Calculated properties

LAK gives the (110) surface of MgHN in Ama2 (3.5 Å film) an ionization potential (IP) of 4.77 eV. hybrid DFT (HSE06) gives the I(Br) defect (next to 2 Th) in a sheet of SrThBr6 (1 in 24) (remark: doubtful) an ionization potential (IP) of 7.16 eV. vdW-DF2 gives an atomically thin sheet of Y2GeCl2 in #166 (1 layer) an ionization potential (IP) of 4.78 eV. r2SCAN+rVV10 predicts that the (0 1 0) surface of Hf2Ni2AlSb in #122 (10.5 Å film) has an ionization potential (IP) of 4.16 eV. hybrid DFT (HSE06) gives the (11-20) surface of RbAlSbH in #160 (13.1 Å film) an ionization potential (IP) of 4.05 eV. TM gives a (110) film of AgBSe2 (about 8 Å thick (on the ordered crystal's own axes)) an ionization potential (IP) of 5.37 eV. DFT (PBEsol) gives the (11-20) surface of LuTlS2 in R-3m (3.9 Å film) an ionization potential (IP) of 5.61 eV. hybrid DFT (HSE06) gives the (0 0 1) surface of Ge2Si in #10 (9.7 Å film, hydrogen-capped) an ionization potential (IP) of 4.91 eV.